Simulation summary

crystal	space group	system	functional	result
monoclinic AlAsIn3Sb3	Pm, monoclinic	uniaxially strained by +3.6% along [010]	MACE-MPA-0 (machine-learned potential)	volume 33.0 Å³ per atom
Hf4SnGeSi2O16	P-4m2	-0.75% biaxial strain in the (001) plane	GGA-PBE	mean electron effective mass 0.69 electron masses